First-principles data

Q: What does PET-OMat-S (machine-learned potential) give for the (110) surface of Fe2Pd3Au in P4/mmm (5.8 Å film)?
A: The surface energy is 1.54 J/m2.

Q: What does MACE-MPA-0 (machine-learned potential) give for the (010) surface of La3Co2Ga3 in C2/m (4.4 Å film)?
A: The surface energy is 1.11 J/m2.

Q: What does MACE-MPA-0 (machine-learned potential) give for RuV2 in P-3m1, No. 164?
A: The lowest optical phonon at the zone centre (negative if imaginary) is 173.5 cm⁻¹.

Task: estimate the DFT-LDA result for Au2CaSr3O4Cl2 in Pm, No. 6 (remark: doubtful: it includes the strain energy of another functional's geometry).
Answer: energy of mixing from Ca2AuO2Cl and Sr2AuO2Cl in the R-3m structure 7.962 meV/atom